Crystal  System  Theory  Remark  Result
N3≡Ga• dangling bond near the SiO2/GaN polar-face interfaces  0.7 Å into the GaN from interface 1, the Ga face, (0001), of GaN against SiO2, total charge 0, reaction: among the atoms of Ga-H + HF, a step that breaks Ga-O and F-H and forms Ga-F and H-H  r²SCAN  one path at one site in one model; the H2 is bound to the site; an end point may not be fully relaxed; not checked against measurements  initial-state energy relative to the isolated neutral passivated site and gas-phase HF -0.22 eV
(001) silicon with a SiO2 overlayer  Si dangling bond (backed by three Si, a centre of the Pb family) near the interface, 0.9 Å into the Si from interface 1, total charge 0, reaction: Si-H + HF → Si-F + H2  r²SCAN  one path at one site in one model; not checked against measurements  initial-state energy relative to the isolated neutral passivated site and gas-phase HF -0.03 eV; ETS − [E(neutral passivated site) + E(HF, gas)] 1.38 eV; final-state energy EFS measured from the neutral passivated site and gas-phase HF at infinite separation -0.86 eV; ΔE_rxn (separated reactants → separated products) -0.96 eV